Calculated properties

| compound | symmetry | theory | net magnetic moment [μB/atom] |
|---|---|---|---|
| B2H5Cl | P21 | r2SCAN+D4 | 0.00 |
| CuZnF4 | P21/c | r2SCAN meta-GGA | 0.00 |